Calculated properties

Hf2Nb2CN3 (Pmm2); DFT (PBEsol); DOS within ~0.2 eV of E_F: 0.328 states/eV per atom; shear modulus (VRH average): 154.8 GPa; Young's modulus (Voigt–Reuss–Hill average): 395.7 GPa; ν_VRH: 0.278; isotropic aggregate V_P: 6.728 km s⁻¹; polycrystalline transverse sound velocity: 3.729 km s⁻¹
CrS (P63/mmc); BLYP (remark: not the ground state); DOS within ~0.2 eV of E_F: 0.634 states/eV per atom; average band velocity magnitude at E_F: 3.334 10⁵ m/s; spin polarization near the Fermi level: 36.32 %; maximum local spin moment: 3.492 μB [experiment: CrS (monoclinic, C2/c): ordered moment 3.4 μB (for Cr, neutron diffraction)]
Co2Al3Si (Pn-3m); DFT (PBEsol); enthalpy of formation: -0.4 eV/atom
TiSnO4 (I-4m2); PET-OMAD-S (machine-learned potential); mixing energy relative to TiO2 and SnO2 in the I41/amd structure: 56.28 meV/atom
Cu2Sb-type MnAlGe (P4/nmm), -1% [001] uniaxial strain; DFT (PBEsol) (remark: without LO-TO splitting); highest optical phonon frequency at Γ: 346 cm^-1
Ta4InC2P (P-6m2); LAK; calculated VBM–CBM gap: 0.0 eV
γ-H4NBr (P4/nmm); HSE06+D3; calculated VBM–CBM gap: 5.7 eV
MgAu3B (Pm-3m); LAK; DOS within ~0.2 eV of E_F: 0.286 states/eV per atom